Crystal	Case	Method	Nearest Rh neighbor distance of the Cr solute [Å]	Cr solute charge from Bader analysis [e]	Hirshfeld-projected local moment on the Cr impurity atom [μB]	Voronoi volume VV of solute Cr [Å³]
fcc Rh Σ3(112)[11̄0] symmetrical tilt grain boundary with Cr solute	most stable solute configuration, Γ = 1/0.71 atoms/nm²	r²SCAN	2.64	1.02	2.51	13.4